Computed values

NiP₂Zr (P4/nmm), B substituting for P (8-fold site), substitution level 1/16 by DFT-r2SCAN => mean density of states in a window of roughly ±0.4 eV centred on E_F 0.581 states/eV per atom
As₃Sc₄Te (P6₃/mmc), Bi substituting for As (site 1 of 2), dopant: Bi, 16.7% by HSE03 => mean density of states in a window of roughly ±0.4 eV centred on E_F 0.310 states/eV per atom
Al₆Ge₂Pd (P31m) by WC => mean density of states in a window of roughly ±0.4 eV centred on E_F 0.326 states/eV per atom
Hf2Ti2SSe7 (P3m1) by BEEF-vdW => mean density of states in a window of roughly ±0.4 eV centred on E_F 0.258 states/eV per atom
In₂OY₄ (I4/mmm) by DFT (LDA) => mean density of states in a window of roughly ±0.4 eV centred on E_F 0.601 states/eV per atom
GaIr₂Zn (P4/mmm) by DFT-PBEsol => mean density of states in a window of roughly ±0.4 eV centred on E_F 0.301 states/eV per atom
AuPd₂Zn₃ (P4/mmm), neutral antisite Au on the Pd sublattice, 24-atom supercell by r²SCAN+SOC => mean density of states in a window of roughly ±0.4 eV centred on E_F 0.299 states/eV per atom
BCo₄Gd (P6/mmm) by DFT-r2SCAN => mean density of states in a window of roughly ±0.4 eV centred on E_F 0.866 states/eV per atom, degree of spin polarisation around E_F -56.83 %, largest local magnetic moment (spin contribution) 6.886 Bohr magnetons
CaPt6B2 (P-31m), neutral B vacancy, 27-atom cell by r²SCAN+SOC => mean density of states in a window of roughly ±0.4 eV centred on E_F 0.369 states/eV per atom
BaSi₂ (P6/mmm) by DFT-HSE06 => mean density of states in a window of roughly ±0.4 eV centred on E_F 0.459 states/eV per atom
CuGaPt₂ (I4/mmm) by rev-vdW-DF2 => mean density of states in a window of roughly ±0.4 eV centred on E_F 0.263 states/eV per atom
ordered HfAs₀.₅P₀.₅ (R-3m), W substituting for Hf, substitution level 1/32 by SOGGA => mean density of states in a window of roughly ±0.4 eV centred on E_F 0.383 states/eV per atom
AsFe₂PSr (I4mm), Ga substituting for As, substitution level 1/5 by DFT-PBEsol => mean density of states in a window of roughly ±0.4 eV centred on E_F 0.679 states/eV per atom
Hf4Zr12AsP15 (I4/mmm) by SCAN+rVV10 => mean density of states in a window of roughly ±0.4 eV centred on E_F 0.432 states/eV per atom
Ba3NiO5 (I4/mcm) by DFT-PBEsol => mean density of states in a window of roughly ±0.4 eV centred on E_F 0.626 states/eV per atom, degree of spin polarisation around E_F -23.06 %, largest local magnetic moment (spin contribution) 1.851 Bohr magnetons
PuRu₂ (Fd-3m), Pt substituting for Ru, substitution level 1/16 by rVV10 (remark: doubtful) => mean density of states in a window of roughly ±0.4 eV centred on E_F 2.178 states/eV per atom, degree of spin polarisation around E_F 62.47 %, total magnetic moment per cell 31.77 Bohr magnetons, largest local magnetic moment (spin contribution) 4.650 Bohr magnetons